Computed values

amorphous WO3, reaction W-O + NH3 → W-NH2 + H-O of one molecule with one W-O bond, at one 1.94 Å bond picked for a low transition state, with the attacked W bonded to 5 O, and the leaving O to 2 W at an angle of 105° to the bond by transition-state theory on r2SCAN+rVV10 (remark: not checked against measurements; a learned potential made the glass; other bonds change too; its cells are open ones, with large voids; the search is unsure in glasses with a metal; counted from a lower form of the glass; no tunnelling or back reaction) → common logarithm of the rate per bond in s⁻¹ at sorption equilibrium with 1 bar of gas at 400 °C 5.0, common logarithm of the rate per bond in s⁻¹ at sorption equilibrium with 1 bar of gas at 900 °C 7.6